Calculated properties

rev-vdW-DF2 predicts that CH3CCH2 adsorbed on Ni/Si-terminated NiSi(111) precovered with 13.0 Si per nm² (1.16 nm² cell) has a minimum bond length from adsorbed-species carbon to surface silicon of 1.92 Å, a longest intra-adsorbate C-H bond length of 1.11 Å and a longest carbon-carbon bond length in the adsorbate of 1.55 Å. rev-vdW-DF2 predicts that CNH₂ on the Si-terminated C49-TiSi₂(021) surface (a < c < b) has a minimum bond length from adsorbed-species carbon to surface silicon of 1.83 Å, a minimum bond length from adsorbed-species carbon to surface titanium of 2.28 Å, a minimum bond length from adsorbed-species nitrogen to surface silicon of 1.99 Å, a r(C–N) within the adsorbate of 1.50 Å and a r(N–H) within the adsorbate of 1.03 Å.